Computed values

Q: What does r2SCAN+SOC give for the Sc3Pd2Zn(110) surface [P4/mmm] (9.3 Å thick film)?
A: The workfunction is 3.61 eV.

Task: estimate the BLYP result for Li6TaNbO8 [P-1].
Answer: m_e* 1.11 m₀

Task: estimate the HISS result for neutral Ag_{Sn} (next to 2 Ag and 5 Au) in Au7AgIn6Sn2 [Pmm2] (32-atom simulation cell).
Answer: electronic density of states near the Fermi level (within about 0.4 eV) 0.262 states/eV per atom

Q: What does r2SCAN+D3(BJ) give for a neutral In vacancy (next to 1 In and 3 Se) in In2GaSe3 [C2/m] (36-atom cell)?
A: The calculated widest gap in the density of states around E_F is 0.542 eV and the calculated energy gap between occupied and unoccupied states is 0.468 eV.

Q: What does HSE06 hybrid DFT give for the (11-20) surface of AgCl [R3m] (6.3 Å film)?
A: The electron affinity is 4.25 eV.
Experiment gives AgCl (Fm-3m) an electron affinity of 3 eV.

Task: estimate the PET-OMAD-S (machine-learned potential) result for YSc2GaC [P4/mmm].
Answer: Hill-averaged shear modulus G_H 75.86 GPa, E_Hill 177.2 GPa, elastic stiffness coefficient c11 208.9 GPa, elastic stiffness coefficient c12 46.43 GPa, elastic stiffness coefficient c13 19.68 GPa and elastic stiffness coefficient c33 212.7 GPa

Task: estimate the DFT-LDA result for the K2Se5(010) surface [C2/m] (12.4 Å thick film) (remark: doubtful: it includes the strain energy of another functional's geometry).
Answer: surface energy 0.32 J/m^2

Task: estimate the PBEsol+D3 result for O_{F} (site 6 of 6) in ZnAs2F12 [P-1] (1 out of 36).
Answer: calculated widest gap in the density of states around E_F 1.582 eV and calculated energy gap between occupied and unoccupied states 0.555 eV

Q: What does HSE06 hybrid DFT give for the CoAu5In4(010) surface [Cm] (6.6 Å thick film)?
A: The magnetic moment is 0.20 μ_B/atom.

Task: estimate the r2SCAN meta-GGA result for Ga3Al2AsP3Sb [C2].
Answer: formation energy per atom -0.47 eV per atom

Q: What does rVV10 give for neutral v_{S} (site 1 of 4) in Zr2TiVS8 [P-3m1] (36-atom simulation cell, with respect to the elemental phases)?
A: The formation enthalpy is 1.84 eV.

Task: estimate the DFT-LDA result for a 2D slab of VSnS4 [C2/m] (2 layers thick).
Answer: magnetic moment 0.11 μ_B/atom

Task: estimate the HSE06 hybrid DFT result for the CaPd2NiGa4(10-10) surface [R-3m] (3.6 Å thick film).
Answer: electronic density of states near the Fermi level (within about 0.2 eV) 0.484 states/eV per atom

Task: estimate the HSE06 hybrid DFT result for Ru substituting for Mg in Mg2Si [Fm-3m] (1 in 32).
Answer: calculated energy gap between occupied and unoccupied states 0.000 eV

Task: estimate the DFT (PBEsol) result for the RuNiGeSi(001) surface [P2_1] (9.3 Å thick film).
Answer: calculated band gap E_g 0.00 eV

Task: estimate the HSE06 hybrid DFT result for the AgSnBi(11-20) surface [R-3m] (9.0 Å thick film) (remark: doubtful: it includes the strain energy of another functional's geometry).
Answer: surface energy 0.53 J/m^2